GGA-PBEsol predicts that orthorhombic V₂ReCuAs₂ (Imma) (remark: doubtful: the cell and its end members may not have kept one structure) has an energy of mixing from VCuAs and VReAs in the P4/nmm structure of -49.03 meV/atom.